According to HSE06, the (100) surface of LaPd5Al2 [I4/mmm] (8.3 Å film) has an E_vac − E_F of 3.96 eV.

At the N12-SX level, Fe4La2AsPN2 [Amm2, No. 38] shows a max. atomic spin moment m_s of 2.966 μB.

At the PBEsol+DMFT level, a (11-20)-oriented Rh2SrO6 surface [P-31m, No. 162] (thickness t = 5.2 Å) shows a computed band gap of 0.84 eV.

At the HSE03 level, U2Co2In [P4/mbm] shows an average DOS within approximately ±0.2 eV of the Fermi level of 0.719 states/eV per atom.

At the HSE06 level, a vanadium dopant on a W site in hP12-tungsten diboride (site fraction 1/16) shows an average DOS within approximately ±0.4 eV of the Fermi level of 0.216 states/eV per atom.

According to PET-OMat-S (machine-learned potential), Ba2SnPbRh2Ge4 [Amm2] has a bulk modulus of 67 GPa.

According to AM05, a (100)-oriented ZnNiPt2 surface [I4/mmm, No. 139] (thickness t = 3.9 Å) has an average DOS within approximately ±0.2 eV of the Fermi level of 1.220 states/eV per atom, a spin polarization around the Fermi energy of -35.11 % and a max. atomic spin moment m_s of 0.373 μB.

At the PBEsol level, BiBa9As2O3 [P-3m1, No. 164] shows an average DOS within approximately ±0.4 eV of the Fermi level of 0.494 states/eV per atom.

According to r²SCAN, W6Lu3LaO24 [P1, No. 1] has an average electron effective mass of 3.03 m₀.

At the r2SCAN+rVV10 level, Re substituting for Mn in Ca3Mn2O7 [Cmc21] (1 in 8) (remark: not the ground state; doubtful) shows an energy of substitution of 1.22 eV.

According to SevenNet-0 (machine-learned potential), the (100) surface of VMo8 [I4/mmm] (9.3 Å film) has a specific surface energy of 3.06 J m-2.

According to r²SCAN, a neutral native Ba interstitial in AuBa2P [R-3m, No. 166] (28-atom cell, μ_i = μ_i(pure element)) (remark: doubtful) has a defect formation enthalpy ΔH_f of 1.02 eV.

According to r2SCAN+rVV10, a neutral C vacancy (next to 3 Sc and 3 Y) in YSc3C2S2 [P3m1] (32-atom cell, from the pure elements) has a defect formation enthalpy ΔH_f of 1.78 eV.

According to HLE16, a (100)-oriented ZnMgTe2 surface [Pnma, No. 62] (thickness t = 11.2 Å) has a valence band maximum below the vacuum level of 6.71 eV.

According to EAM (force field), Ti4CoCu3 [I4mm] has a bulk modulus of 112 GPa.

At the OFR2 level, BiSnSr2O6 [Fm-3m, No. 225] shows an enthalpy of formation of -2.01 eV per atom.

At the HSE06 level, a neutral interstitial O atom in Al2Ag2Ba [P4/nmm, No. 129] (supercell of 30 atoms) shows an average DOS within approximately ±0.4 eV of the Fermi level of 0.417 states/eV per atom.

According to HSE06, a (010)-oriented TbSeO3Cl surface [Pnma, No. 62] (thickness t = 7.0 Å) has a max. atomic spin moment m_s of 5.885 μB.

According to SevenNet-l3i5 (machine-learned potential), BaSrW2O8 [I-4m2] has a VRH shear modulus G of 12.94 GPa, a modulus of elasticity (Hill average) of 35.80 GPa, a C11 of 91.79 GPa, a C12 of 16.72 GPa, a C13 of 33.16 GPa and a C33 of 118.4 GPa.

According to PET-OMat-S (machine-learned potential), a (110)-oriented ZnBa2 surface [I4/mmm, No. 139] (thickness t = 14.3 Å) has a specific surface energy of 0.27 J m-2.

At the r²SCAN level, Ni substituting for Co in Fe2Co [P-3m1] (1 in 9) shows an energy of substitution of 0.49 eV.

According to HSE06, a neutral vacant As site (site 1 of 2) in Al2Ga2As3Sb [Cmm2, No. 35] (32-atom cell, μ_i = μ_i(pure element)) (remark: doubtful: it includes the strain energy of another functional's geometry) has a defect formation enthalpy ΔH_f of 3.73 eV.

At the PBEsol level, Sr6Hg4Sn3Ge [C2] shows an enthalpy of formation of -0.58 eV per atom.

At the PET-MAD-S 1.6 (machine-learned potential) level, Cu3Pd2Y2 [C2/m, No. 12] shows an enthalpy of formation of -0.52 eV per atom.

At the HSE06 level, a (010)-oriented PtSn4-type Sn4Ir surface (thickness t = 5.7 Å) (remark: doubtful: it includes the strain energy of another functional's geometry) shows a specific surface energy of 0.62 J m-2.

According to r²SCAN, the (0001) surface of Fe3Ni [R-3m] (5.7 Å film) has a magnetic moment of 2.36 μB/atom.

At the MACE-MPA-0 (machine-learned potential) level, an O dopant on a Br site in a sheet of RhTeBr (site fraction 1/12) shows an energy of substitution of 0.62 eV.

According to r2SCAN+SOC, a (010)-oriented CaBa2F6 surface [Immm, No. 71] (thickness t = 8.9 Å) has a valence band maximum below the vacuum level of 6.70 eV.

At the vdW-DF2 level, La2SeF2Cl2 [R-3m, No. 166] (remark: without LO-TO splitting) shows a top zone-centre optical mode of 296 cm-1.

According to HSE12+SOC, a (100)-oriented CuBaSi surface [P4/nmm, No. 129] (thickness t = 10.4 Å) has an E_vac − E_F of 2.72 eV.

At the r²SCAN level, a neutral Ti-on-Mg antisite (site 2 of 3) in Rh4TiMg3 [P4/mmm, No. 123] (supercell of 32 atoms) shows an average DOS within approximately ±0.4 eV of the Fermi level of 0.337 states/eV per atom.

At the HSE06 level, a neutral native B interstitial in Al2InB3N6 [Cm, No. 8] (supercell of 36 atoms) shows a computed max. energy gap near E_F of 1.124 eV, a computed HOMO-LUMO energy gap ΔE_HL of 0.291 eV, a total spin moment per cell of 1 μB and a max. atomic spin moment m_s of 0.165 μB.